DFT results

Crystal & Space group & Case & Method & Remark & Result & experimental value \\
\hline
β-phase Si3N4(0001) with 6.0 NH2 and 6.0 NH per nm² and 5.3 HCl per nm² adsorbed on it & - & reaction HCl(g) → HCl(surface, split or whole), 1.50 nm² cell & rev-vdW-DF2//r2SCAN+rVV10 & not checked against measurements & average reaction energy from zero to this coverage -1.04 eV; mean energy of reaction for raising the coverage from 4.0 per nm² to this value -1.08 eV & - \\
(100) surface of HfF4 with one extra HfF4 unit & - & reaction Hf(CH3)3* + F* → HfF(CH3)3(g) at the added Hf atom (originally bonded to 6 F), 1.52 nm² cell & rev-vdW-DF2//r2SCAN+rVV10 & not checked against measurements & energy required for desorption of the etch product 1.33 eV & - \\
Ga-doped rutile TiO2 with 2 Ga replacing Ti and 1 O vacancy per 24 formula units & - & lowest arrangement found, stress-free, space group Amm2, the ideal rutile cell's axes a ≤ b, single domain at 0 K and fixed strain & r2SCAN+rVV10 with PBEsol's Born charges and ε∞ & this method missed its lab check; undoped rutile TiO2 comes out much too soft & relative permittivity ε_r in the c direction from the D–E chord between ±1 MV/cm 245; induced polarisation along the c axis at 1 MV/cm 21.62 μC/cm²; energy storage density at 1 MV/cm along c 8.91 J/cm³ & - \\
rutile MgF2 & #136 & W at the Mg position & HSE06 & - & d_min(W–F), q = +4 1.86 Å; W displacement from the ideal lattice site, charge state +4 0.53 Å; d_min(W–F), q = +3 1.85 Å; W displacement from the ideal lattice site, charge state +3 0.00 Å; d_min(W–F), q = +2 1.94 Å; W displacement from the ideal lattice site, charge state +2 0.00 Å & - \\
SiO2(101) surface (α-cristobalite) bearing 4.9 OH/nm² as single silanols & - & reaction O-H* + Ni(acac)2 → O-Ni(acac)* + Hacac (first ligand exchange), 1.63 nm² cell & RPBE//r2SCAN+rVV10 & r2SCAN+rVV10 missed its lab check on barriers; a spin crossing wasn't calculated & energetic span of the reaction path, desorption included (largest rise from any state to a later one) 1.30 eV & - \\
SrHfO3 in its perovskite form & - & (110) film at 0% biaxial strain, space group P-1, pseudocubic axes a ≤ b & PBEsol on r2SCAN+rVV10 geometries & not checked against measurements & average Born effective charge of Sr along the a axis 2.47 e; average Born effective charge of Sr along the b axis 2.53 e; average c-axis Born charge of strontium 2.53 e; average Born effective charge of Hf along the a axis 5.72 e; average Born effective charge of Hf along the b axis 5.71 e; average c-axis Born charge of hafnium 5.72 e & - \\
InGaZnO4 & P2/m & interstitial Ga, Ga and Zn ordered in rows, charge +2, spin 1/2, about Cs symmetry, nucleus: In with 4 O at 2.07 to 2.12 Å, 2 Ga at 2.47 to 2.92 Å and 2 Zn at 2.89 Å, part of the defect and with the most spin & DD-PBE0 on HSE06 geometries & this charge is never the stable one & ¹¹⁵In nuclear quadrupole coupling constant -150 MHz; integrated spin magnetization in the atom's Voronoi volume 0.210 electrons & - \\
gaseous HNO & - & name: nitroxyl & binary-encounter-Bethe (BEB) theory on Hartree-Fock orbitals with an ωB97M-V threshold & not checked against measurements & total ionization cross section at an incident electron energy of 100 eV 3.37 Å²; total ionization cross section at an incident electron energy of 200 eV 2.92 Å²; total ionization cross section at an incident electron energy of 500 eV 1.84 Å²; total ionization cross section at an incident electron energy of 1000 eV 1.14 Å² & - \\
MgO & - & - & PBEsol & - & a 4.208 Å & a = 4.213 Å (face-centred cubic) \\
bare Cu(111) slab & - & reaction HfCp(NMe2)3 → Hf(C5H5)(NMe2)2* + NMe2* (HfCp(NMe2)3 = (cyclopentadienyl)tris(dimethylamido)hafnium) at a full inhibitor layer of hexanethiol (bound by HexSH → C6H13S* + ½ H2; 6.1 per nm²), 1.48 nm² cell, gas at 10 Pa & transition-state theory on optB88-vdW//r2SCAN+rVV10 & not checked against measurements; a surface atom is drawn up, over an unknown barrier; from a constrained structure, not a true saddle; its electronic state is in doubt; with estimated vibrations & log10(k/s⁻¹) from the adsorbed state at 250 °C -26.3 & - \\
Cu2O(100) surface bearing 5.6 bridging OH groups per nm², representing the native oxide of copper & - & reaction [C4H9O3P]H* + HfCl4 → [C4H9O3P]HfCl3* + HCl at a full inhibitor layer of butylphosphonic acid (bound by BuPO3H2 + OH* → PC4H10O3* + H2O; 5.6 per nm²), less one molecule per cell,, 1.43 nm² cell & HSE06-D3(BJ)//r2SCAN+rVV10 & not checked against measurements; a chelated product may be lower; the reference layer relaxed to a lower form & reaction energy to the fully separated products, referenced to the separated reactants 0.79 eV & - \\
AlN & - & native N interstitial, charge +1, spin 1, about Cs symmetry, nucleus: N with 1 N at 1.27 Å and 2 Al at 1.90 to 1.92 Å, part of the defect and with the most spin, mean of 2 alike & r2SCAN on HSE06 geometries & - & ¹⁴N nuclear quadrupole coupling constant -1.66 MHz; integrated spin magnetization in the atom's Voronoi volume 0.807 electrons & - \\
aqueous [Au(C3H4N2)(OH)] & - & linear, singlet, ligand bound by 1 ring N, protonated at ring N; ligand, in any protonation state: pyrazole & B3LYP-D4/C-PCM with no outer waters & - & highest normal-mode frequency (harmonic) 3785 cm⁻¹ & - \\
bare Ru(0001) & - & reaction HfCp(NMe2)3 → C11H22HfN3* + H* (by C-H scission; HfCp(NMe2)3 = (cyclopentadienyl)tris(dimethylamido)hafnium) at a full inhibitor layer of benzaldehyde (bound by benzaldehyde → C7H5O* + ½ H2; 2.5 per nm²), less one molecule per cell,, 1.57 nm² cell & r2SCAN+rVV10 & an unconfirmed saddle & C–H distance of the forming or breaking bond in the activated complex 1.80 Å; H–Ru distance of the forming or breaking bond in the activated complex 1.85 Å; C–Ru distance of the forming or breaking bond in the activated complex 2.88 Å & - \\
wurtzite AlN with 25% Mg and 25% Sn on the cation sublattice & - & stress-free, one quasi-random Al24Mg12Sn12N48 cell, single domain & LDA & the same calculation in r2SCAN+rVV10 missed its lab check & piezoelectric charge constant d33 8.9 pm/V; piezoelectric charge constant d31 -3.8 pm/V; piezoelectric charge constant d15 -5.4 pm/V; effective thin-film piezoelectric constant d33,f, clamped in plane, along c 6.16 pm/V & - \\
monoclinic (P21/c) Hf0.5Zr0.5O2 with Ce on 6.25% of the cation sites & - & clamped to the polar phase's (001) plane at +2% biaxial strain, in its own lowest orientation, one quasi-random Hf15Zr15Ce2O64 cell & HSE06 on r2SCAN+rVV10 geometries & not checked against measurements & highest occupied level relative to that of the polar Pca2_1 film, aligned at the anions 0.05 eV; conduction band minimum relative to that of the polar Pca21 film (aligned at the anions) 0.27 eV & - \\
amorphous In-Ga-Zn oxide (In:Ga:Zn = 2:1:2) & - & In atom (neighbours O at 2.08, 2.13, 2.13, 2.17, 2.34 and 2.50 Å; nearest metal Ga at 2.88 Å; 5.6 Å from the defect) at an O vacancy (charge +1; the missing O was bonded to 1 In, 1 Ga and 1 Zn; nearest metals In at 2.1 Å, Zn at 2.2 Å, Ga at 2.5 Å, Zn at 3.4 Å and Zn at 3.5 Å) & HSE06 on r2SCAN geometries & a learned potential made the glass; it may ionize in a larger cell; this form is never the stable one in HSE06 & s-orbital spin population in the atom's PAW sphere 0.003 electrons; atomic p spin population (PAW sphere) 0.002 electrons; d-projected spin population within the atomic PAW sphere 0.001 electrons & - \\
interstitial Ru solute atom in hydrogen-containing amorphous silicon nitride (SiN:H, 20% H) & - & charge +3, Fermi level at mid-gap, mean over cells' lowest sites & r2SCAN+rVV10 on r2SCAN geometries & not checked against measurements; the glass is a bond-switching model; charge or spin leaves the guest in some cells; an electronic state is unsure; the guest binds to a flaw of the glass in some cells & insertion energy relative to bulk Ru 6.57 eV; formation energy with μ_Ru set to the energy of an isolated Ru atom -0.10 eV & - \\
amorphous hydrogenated silicon with 10 at.% hydrogen content (simulated as H12Si108) & - & one Ar atom, at one cell's bottleneck, in a ring of 12 Si atoms, centred 1.52 Å from the nearest atom of the undisturbed glass, closest contact Ar to H 2.39 Å & r2SCAN+rVV10 & a learned potential made the glass; bonds of the glass change & length of the diffusive jump over the energy barrier 8.0 Å; largest net host-atom displacement for the hop across the barrier 1.3 Å; E_m of that single hop from its higher-energy site (coarser settings) 0.54 eV; saddle-point energy of that single hop relative to its lower-energy endpoint (lower-precision settings) 4.61 eV & - \\
polar Pca2₁ phase of Hf0.5Zr0.5O2 with 3.12 cat.% Mg and compensating vacancies on 1.56% of O sites & - & stress-free, one quasi-random Zr16Hf15MgO63 cell & r2SCAN+rVV10 & - & average dynamical charge of Mg, Born (transverse) 2.26 e; average dynamical charge of Hf, Born (transverse) 5.21 e; average dynamical charge of Zr, Born (transverse) 5.30 e; average dynamical charge of O, Born (transverse) -2.62 e & - \\
Al & Fm-3m & in uniaxial strain normal to (100), lateral lattice held & r2SCAN & - & effective elastic modulus of the slowest sound wave at tensile strain ε = 15% 12.3 GPa; effective elastic modulus of the slowest sound wave at tensile strain ε = 21% 2.8 GPa & - \\
free-standing ZrO2 slab (parent phase: monoclinic P21/c, orientation: (110), cation layers: 8) & - & with 3 × (O replaced by NH) on each face per 39 Å² cell & r2SCAN+rVV10 & not checked against measurements & longitudinal surface stress along the 5.29 Å edge of the surface cell (negative if compressive) -2.17 N/m; transverse surface stress (90° to the 5.29 Å cell axis, tensile > 0) 0.90 N/m; abs. shear surface stress (along the 5.29 Å cell axis) 0.17 N/m & - \\
HF adsorbed on GaAs(100)-(2×2), ending in As-S pairs & - & coverage 0.78 per nm², intact & r2SCAN+rVV10 & not checked against measurements & binding energy to the surface (negative if bound) -0.39 eV & - \\
clean CoSi2(111) with the surface stacking sequence Si/Co/Si & - & O atom (bonded to H and C) of intact adsorbed HCOOH, coverage 0.91 per nm² & PBEsol ΔSCF on r2SCAN+rVV10 geometries & not checked against measurements; at best metastable, as a reacted form is lower & O 1s CLS with the bare substrate's work function added, vs. gaseous HCOOH (O site bonded to H and C) -2.24 eV & - \\